{"compound": "Ir–ring bond cleavage in adsorbed Ir(cyclo[CCHCHCHCH]) on Ir(100), giving Ir* and cyclo[CCHCHCHCH]*", "method": "harmonic transition-state theory on rev-vdW-DF2", "remark": "this method missed its lab check on barriers; an adsorbate's ring lies on the surface, and has nearly left its metal", "lg(k_fwd/s⁻¹) at 200 °C": 7.5, "lg(k_fwd/s⁻¹) at 300 °C": 8.5, "lg(k_fwd/s⁻¹) at 400 °C": 9.2}
{"compound": "the reaction Si2H6* → 2 SiH3* on Rh(211) precovered with 5.6 Cl per nm²", "system": "1.07 nm² cell", "method": "harmonic transition-state theory on RPBE//rev-vdW-DF2", "remark": "an adsorbed state may be short-lived; only a state on top of the layer, and a chemisorbed one may have been missed; it may split as it lands; the path may rise further; only an estimate, as no saddle converged; the reactant is unbound in this method, so this means little", "lg(k_fwd/s⁻¹) at 200 °C": 6.1, "lg(k_fwd/s⁻¹) at 300 °C": 6.9, "lg(k_fwd/s⁻¹) at 400 °C": 7.5}
{"compound": "the reaction Ru(cod)(CO)3* + O* → Ru(CO)3* + cyclo[CH(O)CH2CH2CHCHCH2CH2CH]* on Ru(0001) precovered with 7.5 O per nm²", "system": "1.59 nm² cell, cod: 1,5-cyclooctadiene", "method": "harmonic transition-state theory on RPBE//rev-vdW-DF2", "remark": "a ligand is bound by another atom than usual; the barrier may be far too high, as the path may not begin at the reactant's lowest pose; the path's real top is probably higher; only an estimate, as no saddle converged; may be too fast, as any rise to the separated fragments isn't counted", "log10 k_fwd (s⁻¹ per site, unit coverages) at 200 °C": -17.5, "log10 k_fwd (s⁻¹ per site, unit coverages) at 300 °C": -11.7, "log10 k_fwd (s⁻¹ per site, unit coverages) at 400 °C": -7.6}
{"compound": "H2* + F* → HF* + H* on Mo(321) (10.8 F/nm² precoverage)", "system": "1.11 nm² surface supercell", "method": "harmonic transition-state theory on RPBE//rev-vdW-DF2", "log10 k_fwd (s⁻¹ per site, unit coverages) at 200 °C": -0.9, "log10 k_fwd (s⁻¹ per site, unit coverages) at 300 °C": 1.0, "log10 k_fwd (s⁻¹ per site, unit coverages) at 400 °C": 2.3, "log10 of the reverse rate coefficient in s⁻¹ per surface site at 300 °C, for unit coverages of the reacting species": 4.0}